{"formula": "MnTiO3", "sg": "Cmcm, orthorhombic", "xc": "r2SCAN+U", "average self-force constant of Mn [N/m]": 156, "average self-force constant of Ti [N/m]": 501, "average self-force constant of O [N/m]": 217}
{"formula": "Ba2SnO2Se2", "sg": "I4/mmm, tetragonal", "xc": "DFT-r2SCAN", "average self-force constant of Ba [N/m]": 96, "average self-force constant of Sn [N/m]": 192, "average self-force constant of O [N/m]": 78, "average self-force constant of Se [N/m]": 99}